Computed values

compound & space group & case & theory & remark & result \\
\hline
Mg2Y3Au3Zn & Cm & neutral Au vacancy (next to 2 Mg, 6 Y and 1 Zn), 27-atom cell & PBEsol & doubtful: it relaxed to a cell whose proportions differ from the given one's by over 8% & density of states N(E) averaged over approximately EF ± 0.4 eV 0.718 states/eV per atom \\
YPtNi & P-62m & - & PBEsol & - & formation energy per atom -0.78 eV atom⁻¹ \\